Calculated properties

According to r2SCAN+rVV10, a neutral iridium-site vacancy (VIr) in IrTi3 in No. 225 (Ir-rich case, periodic cell with 32 atoms) has a formation energy of 5.52 eV. According to HSE06, a neutral silicon antisite on the platinum site (SiPt) in Ni3PtZr2Si4 in No. 115 (40-atom cell, chemical potentials of the pure elements) (remark: doubtful: it includes the strain energy of another functional's geometry) has a formation energy of 1.93 eV. At the MACE-MPA-0 (machine-learned potential) level, a neutral sulfur antisite on the phosphorus site (SP) in Na2KPO3S in No. 8 (32-atom cell, chemical potentials of the pure elements) shows a formation energy of 3.76 eV. According to MACE-MPA-0 (machine-learned potential), a neutral copper antisite on the gold site (CuAu) (11-fold site) in Cu2AgAu4 in No. 55 (28-atom cell, chemical potentials of the pure elements) has a formation energy of 0.32 eV. According to r²SCAN, a neutral yttrium-site vacancy (VY) in Cu6Y2Ca in No. 191 (27-atom cell, chemical potentials of the pure elements) has a formation energy of 3.36 eV. According to HSE06, a neutral indium antisite on the tin site (InSn) in SnIn5Y2 in No. 55 (32-atom cell, chemical potentials of the pure elements) (remark: doubtful: it includes the strain energy of another functional's geometry) has a formation energy of -0.03 eV. According to HSE06, a neutral niobium-site vacancy (VNb) (site 3 of 5) in Nb7TaAsP7 in No. 3 (32-atom cell, chemical potentials of the pure elements) (remark: doubtful: it includes the strain energy of another functional's geometry) has a formation energy of 5.04 eV. At the r2SCAN+D3(BJ)-ATM level, a neutral zirconium-site vacancy (VZr) (site 1 of 2) in Zr3Lu4O12 in No. 2 (38-atom cell, chemical potentials of the pure elements) (remark: doubtful: it includes the strain energy of another functional's geometry) shows a formation energy of 16.91 eV.